Task: estimate the rev-vdW-DF2 result for TaWTe4 in P-6m2 (remark: doubtful: the average over energy may be far from the value at the Fermi level itself, and can even change the other way).
Answer: density of electronic states g(E) within roughly 0.4 eV on either side of the Fermi level 0.451 states/eV per atom

Q: What does PBEsol give for YVSi2(010) in Pmc2_1 (film thickness 10.8 Å)?
A: The WF is 3.20 eV.

Q: What does PBEsol give for B2 cobalt monoaluminide(110) (film thickness 8.0 Å)?
A: The WF is 4.95 eV.

Task: estimate the PBE result for YGaO3 in R-3c.
Answer: highest Γ-point phonon frequency of the simulation cell 671.3 1/cm

Q: What does PBE give for HfTi2Si3C6(010) in Cm (film thickness 9.7 Å)?
A: The mean nearest-neighbour distance is 1.917 Å, the distance between the top and bottom atomic planes of the slab is 8.388 Å and the shortest interatomic contact is 1.814 Å.

Q: What does LAK give for the (101) surface of Na4SSe in P4/mmm (3.8 Å film)?
A: The VBM depth below vacuum is 4.20 eV.

Q: What does PBEsol give for MgCdGe2P4 in I-4 (remark: doubtful)?
A: The average electron effective mass is 0.19 m0.

Q: What does PBEsol give for ordered TaAs0.5P0.5 in Imm2 (remark: doubtful: it includes the strain energy of another functional's geometry)?
A: The ΔHf is -0.79 eV/atom.